La₂Co₂Ge₂N (#12), (010) slab, film thickness 9.8 Å by r2SCAN -> calculated electronic band gap 0.00 eV
MnNiF₆ (#148), (112̄0) slab, film thickness 4.9 Å by HSE06 -> calculated electronic band gap 2.24 eV
Mo₂Si₃C₅ (#44), (010) slab, film thickness 7.6 Å by HSE06 -> calculated electronic band gap 0.00 eV
PbCd₃S₄ (#8), (010) slab, film thickness 4.2 Å by HISS+SOC -> calculated electronic band gap 3.38 eV
ScTiRu6B (F-43m) by PBEsol -> calculated electronic band gap 0.00 eV
BaPdGe₂ (#166), (101̄0) slab, film thickness 12.4 Å by HSE12s -> calculated electronic band gap 0.00 eV
Hf₃TiS₄Se₄ (#8) by HSE03 -> calculated electronic band gap 0.78 eV
FeCo₂Pt (#119), (100) slab, film thickness 3.6 Å by PBEsol -> calculated electronic band gap 0.00 eV
BaCaSi (Pnma), (010) surface, 7.5 Å film by HSE06 -> calculated electronic band gap 0.47 eV
CsO₂Cl (#63), (100) slab, film thickness 16.2 Å by SOGGA -> calculated electronic band gap 2.35 eV
PuCu₂Si₂ (#139) by PBEsol (remark: not the ground state) -> calculated electronic band gap 0.00 eV
NaIn₂I₃ (#71) by GW (G0W0@PBEsol) -> calculated electronic band gap 2.49 eV
BaPdAs (#187), (112̄0) slab, film thickness 6.5 Å by HSE06 -> calculated electronic band gap 0.00 eV
Ga₂Al₂N₃P (#35) by CAM-B3LYP -> calculated electronic band gap 3.75 eV
Pb3STe2 (C2/m) by WC -> calculated electronic band gap 0.42 eV
RuNi₄ (#87), (110) slab, film thickness 7.9 Å by r2SCAN -> calculated electronic band gap 0.00 eV
ZrMnP (#62), (010) slab, film thickness 5.4 Å by PBEsol+DMFT -> calculated electronic band gap 0.00 eV
YNi2Ge (P63/mmc), (10-10) surface, 3.5 Å film by HSEsol -> calculated electronic band gap 0.00 eV
CsRbSc₂S₄ (#6) by HISS -> calculated electronic band gap 3.31 eV
RhPt₂Pd₈ (#12) by BEEF-vdW -> calculated electronic band gap 0.00 eV
MnPdP (#129), (100) slab, film thickness 9.1 Å by HSE06 -> calculated electronic band gap 0.00 eV
Zr₄PtGa (#124) by HSE06 -> calculated electronic band gap 0.00 eV
Sc₅CoNi₄ (#123), (110) slab, film thickness 8.8 Å by HSE06 -> calculated electronic band gap 0.00 eV
Ca₂Cu₂Sn (#15), (010) slab, film thickness 5.6 Å by HSE06 -> calculated electronic band gap 0.00 eV